{"compound": "T2-MgAl₂C₂(0001) surface", "method": "DFT-r2SCAN", "ionisation energy [eV]": 4.01}
{"compound": "Cu₂ZnSiS₄", "space_group": "No. 7", "measured": "Cu2ZnSiS4 (orthorhombic, wurtzite-derived, Pmn21): band gap = 2.94 eV", "method": "DFT-HSE06", "calculated bandgap [eV]": 3.06}
{"compound": "Sr₄Bi₂O", "space_group": "No. 139", "method": "r2SCAN+rVV10", "theoretical density [g/cm^3]": 5.97, "E_coh [eV/atom]": 3.98}
{"compound": "SrZn2O3", "space_group": "Immm", "method": "AFQMC on cohesion (with the RPA's size correction)", "E_coh (AFQMC) [eV/atom]": 4.23, "correlation share of E_coh [%]": 39.9}
{"compound": "NdCrO₃", "space_group": "No. 62", "method": "derived from the RPA on the spins' coupling (on r2SCAN+U's orbitals)", "RPA stabilisation of the most favourable antiparallel state with respect to the ferromagnet [meV per magnetic atom]": 50}
{"compound": "MgInGaO₄", "space_group": "No. 160", "method": "DFT-r2SCAN", "ΔH_f [eV/atom]": -2.25}
{"compound": "rock-salt MgSe", "measured": "MgSe (phase not stated): cohesive energy = 662 kJ/mol (heats of formation)", "method": "diffusion Monte Carlo on cohesion (with LDA's fixed nodes)", "cohesive energy E_coh from diffusion quantum Monte Carlo [eV/atom]": 3.53}
{"compound": "ZrSi2O6", "space_group": "C2/c", "method": "diffusion Monte Carlo on cohesion (with LDA's fixed nodes, against r2SCAN)", "ΔE_coh (DMC − DFT) [eV/atom]": 0.07}